Calculated properties

Task: estimate the DFT (r2SCAN) result for Fe2PtCo (Pmmm).
Answer: DOS near EF (about ±0.2 eV) 0.835 states/eV per atom, average band velocity magnitude at EF 3.535 10⁵ m/s, spin polarization near EF -67.52 % and maximum spin magnetic moment on a single atom 3.003 μ_B